First-principles data

PBEsol ΔSCF on r2SCAN geometries predicts that a substitutional In impurity next to a substitutional Sb impurity in Ge (germanium) (at the measured lattice, charge 0, atom: Sb with 3 Ge at 2.60 Å and 1 In at 2.74 Å, part of the defect) (remark: such values missed their lab check, which had only other elements; one k-point can split like atoms by about 0.3 eV) has a ΔEB(Sb 3d) relative to Sb_Ge (q = +1) of -0.50 eV. HSE06 ΔSCF on r2SCAN geometries predicts that a Si-on-Sb substitution next to a vacancy on the Sb sublattice in GaSb (gallium antimonide) (charge +2, atom: Sb with 4 Ga at 2.60 to 2.69 Å, 4.4 Å from the defect) (remark: such values missed their lab check, which had only other elements; one k-point can split like atoms by about 0.3 eV) has a ΔEB(Sb 3d) relative to the perfect crystal of 0.50 eV.